We ran r2SCAN meta-GGA on SnSi11 (space group C222, orthorhombic) ((001) biaxial strain, ε_∥ = +1.6%, ε_⊥ = 0) and found that its average nearest-neighbor distance is 2.517 angstrom, its shortest Sn–neighbor distance in the first coordination shell is 2.760 angstrom and its first-shell Sn bond distance (max.) is 2.847 angstrom.

When ScGa2AlO6 (space group Cm, monoclinic) is calculated with SevenNet-l3i5 (machine-learned potential), the Voigt–Reuss–Hill shear modulus is 69.87 GPa, the VRH-averaged elastic modulus E is 181.4 GPa, the Voigt-Reuss-Hill Poisson ratio ν_VRH is 0.298, the v_L (polycrystal) is 7.326 km/s, the transverse acoustic velocity v_T in polycrystalline form is 3.930 km/s and the Debye temperature derived from elastic moduli is 582.5 K.

We ran PET-OMAD-S+D3(BJ) (machine-learned potential) on BiSb7Te12 (space group R3m, rhombohedral) (biaxially strained by -1% in the (0001) plane) and found that its energy difference ΔE with respect to the unstrained lattice is 0.859 meV atom⁻¹ and its mean in-plane stress σ_∥ (positive = tensile) is -0.475 GPa.

We ran PET-OMAD-S (machine-learned potential) on GaPO4 (space group I-4, tetragonal) and found that its elastic modulus C44 is 28.72 GPa, its Voigt-Reuss-Hill Poisson ratio ν_VRH is 0.153, its v_L (polycrystal) is 4.233 km/s, its transverse acoustic velocity v_T in polycrystalline form is 2.709 km/s and its Debye temperature derived from elastic moduli is 358.5 K.

We ran r2SCAN meta-GGA on a two-dimensional crystal of Bi2Te3 (isotropic in-plane strain of +1.5%) and found that its energy difference ΔE with respect to the unstrained lattice is 3.433 meV atom⁻¹ and its average in-plane stress (tensile positive) is 1.059 N/m.

We ran PBE+D3(BJ) on W2S3Se (space group P3m1) and found that its ρ_calc is 8.361 g/cc, its average nearest-neighbor distance is 2.430 angstrom, its a is 3.183 angstrom, its c-axis lattice parameter is 12.29 angstrom and its mean W-site bond distance (CN = 6) is 2.440 angstrom.

We ran SevenNet-0 (machine-learned potential) on KCdBi (space group P4/nmm) and found that its elastic modulus C44 is 6.19 GPa, its Voigt-Reuss-Hill Poisson ratio ν_VRH is 0.296, its v_L (polycrystal) is 1.957 km/s, its transverse acoustic velocity v_T in polycrystalline form is 1.053 km/s and its Debye temperature derived from elastic moduli is 106.0 K.

We ran PET-OMat-S (machine-learned potential) on TaCoNiAl (space group P4mm) (remark: without LO-TO splitting) and found that its ω_max(Γ) is 327 cm-1.

When In2AlP2Sb (space group I-4m2, tetragonal) ((001) biaxial strain, ε_∥ = +1.5%, ε_⊥ = 0) is calculated with GGA-PBE (remark: without LO-TO splitting), the ω_max(Γ) is 351 cm-1.

We ran GGA-PBEsol on a two-dimensional crystal of WMoS2Se2 (isotropic in-plane strain of +1.6%) (remark: doubtful) and found that its E_vac − E_VBM is 5.30 eV.

When CoMgF4 (space group Cmmm, orthorhombic) is calculated with SevenNet-0 (machine-learned potential), the average volume per atom is 11.8 Å³ per atom.

We ran PBE+D3 on rhombohedral Bi2Se3 and found that its elastic modulus C44 is 21.82 GPa.

When sigma-Ni2P2O7 (space group P21/c) (-2% biaxial strain in the (001) plane) is calculated with GGA-PBEsol (remark: not the ground state), the first-shell O bond distance (max.) is 1.558 angstrom and the out-of-plane strain ε_⊥ for the (001) orientation is 2.170 %.

When Rb2PtCl6 (space group Fm-3m, cubic) (cell parameters taken from K2PtCl6) is calculated with DFT-LDA, the calculated VBM–CBM gap is 1.60 eV.

When a two-dimensional crystal of InGaSSe (+2% uniaxial strain along the shortest lattice vector) is calculated with PBEsol+D3(BJ) (remark: doubtful), the E_vac − E_VBM is 5.71 eV.

When In2GaAlS6 (space group R3, rhombohedral) is calculated with GGA-PBE, the lowest zone-centre optic mode frequency (negative when imaginary) is 68.42 cm-1.